PBEsol ΔSCF on r2SCAN+rVV10 geometries gives a surface Ta atom (bonded to H and 5 N; 0.7 Å below the adsorbate-free surface's top heavy atom) beside intact adsorbed SiHMe3 on distorted form of the adsorbate-free c-TaN(100) surface (surface concentration Γ = 0.65 nm⁻²) (remark: its lab check passed, but had no case like this; the thin slab distorts; the surface is metastable, as it has a lower form; the slab is probably too thin, so it may be 0.4 eV off; its calibration, in a metal, may not carry over; at best metastable, as a reacted form is lower) a Ta 4f7/2 BE (vs. EF, one-point calibration to experiment) of 23.75 eV. PBEsol ΔSCF on r2SCAN+rVV10 geometries gives a surface Ta atom (bonded to 10 Ta, and to 2 Cl and W of the adsorbate; 0.2 Å above the adsorbate-free surface's top heavy atom) beside reacted WCl5 (split into ClW (on Ta) and 4 × Cl (on Ta)) on bare (110)-oriented tantalum surface (surface concentration Γ = 0.81 nm⁻²) (remark: its lab check passed, but had no case like this; other products may be lower) a Ta 4f7/2 BE (vs. EF, one-point calibration to experiment) of 22.42 eV and a XPS chemical shift of Ta 4f7/2 from the substrate component of 0.86 eV.